Calculated properties

## freestanding (001)-oriented antipolar Pbca HfO2 thin film with a thickness of 6 cation layers, O exchanged for NH on both surfaces at 2 per 52 Å² each, indexed to lattice parameters 10.0, 5.2 and 5.0 Å
r²SCAN+rVV10 results
remark: not checked against measurements
percent change in the distance between cation planes 1 and 2 with respect to the bulk (counting inward from each surface and averaging the two): -11.6 %
percent change in the distance between cation planes 2 and 3 with respect to the bulk (counting inward from each surface and averaging the two): 1.9 %
percent change in the distance between cation planes 3 and 4 with respect to the bulk (counting inward from each surface and averaging the two): -0.3 %

## dissociation of surface-bound cyclo[CH2CH2CH2CH2CHCH] into cyclo[CH2CH2CH2CHCHCH]* and H* on Al3Ti(110) terminated by Al
rev-vdW-DF2 results
remark: not checked against measurements
reaction energy for separately adsorbed reactants and products: 0.15 eV